Calculated properties

Calculations on Sc4GeTe3 in No. 65 with r2SCAN, for the best-conducting or the mean polarisation (remark: above a zero of ε1 at 1.04 eV that is too damped to count) yield a lowest plasmon energy (best-conducting or mean polarization) of 16.46 eV.
With HSE06+D3, we obtain for Sn2Se3 in Pnma a total magnetic moment per atom of 0.00 μ_B/atom.